{"compound": "CuI", "space_group": "P3m1", "system": "sheet, 3 layers", "method": "PBE+D3(BJ)", "electron affinity χ [eV]": 3.0, "expt.": "CuI (F-43m): electron affinity 2.1 eV"}
{"compound": "B20 manganese monosilicide(001) surface", "system": "thickness t = 8.9 Å", "method": "r2SCAN+rVV10", "net magnetization [μB/atom]": 1.0}
{"compound": "ordered Zr0.5Ti0.5S1.5Se0.5", "space_group": "P3m1", "system": "S-site Cl (Cl_S) (site 2 of 3), substitution level 1/12", "method": "DFT (r2SCAN)", "N(E) within ~0.4 eV of E_F [states/eV per atom]": 0.404}
{"compound": "Hg5S3Te2", "space_group": "R3m", "system": "(11-20) surface, 4.4 Å film", "method": "PET-OMat-S (machine-learned potential)", "specific surface energy [J m-2]": 0.0}
{"compound": "Si2C", "space_group": "Imm2", "system": "neutral Si vacancy (next to 2 C), 30-atom cell", "method": "PBE+D3", "N(E) within ~0.4 eV of E_F [states/eV per atom]": 0.034}
{"compound": "ordered In0.5Ga0.5Se0.75Te0.25", "space_group": "P3m1", "system": "Te-site Bi (Bi_Te), substitution level 1/4", "method": "SCAN", "remark": "doubtful", "net μ_spin per cell [μ_B]": 0.266, "highest spin magnetic moment among all atomic sites [μ_B]": 0.039}
{"compound": "CoFe4(001) surface", "space_group": "I4/mmm", "system": "thickness t = 21.4 Å", "method": "MEAM (force field)", "specific surface energy [J m-2]": 2.5}
{"compound": "CdBaPF(100) surface", "space_group": "P4/nmm", "system": "thickness t = 8.7 Å", "method": "hybrid DFT (HSE06)", "ionization energy [eV]": 4.0}